First-principles data

Task: estimate the r²SCAN molecular dynamics result for one impact of a neutral 25 eV Ar atom on chlorinated monoclinic HfO2(-111), with 2.3 terminal Cl and 6.9 bridging Cl per nm² (incident along the normal, on a line that passes 0.48 Å from Cl 1.1 Å above the top and 1.72 Å from Hf 0.6 Å below the top, slab at 0 K) (remark: one trajectory, not a mean).
Answer: max. recoil KE of any Cl slab atom 15.49 eV